First-principles data

Calculations on MnB2 (P6/mmm) ((0001) in-plane biaxial strain of -1.6%) with DFT (PBEsol) yield a net spin moment of 0.00 μB per atom. Experimentally, unstrained MnB2 (P6/mmm) has a saturation moment per atom of 0.19 μB (per Mn atom, corrected for Mn3B4 impurity).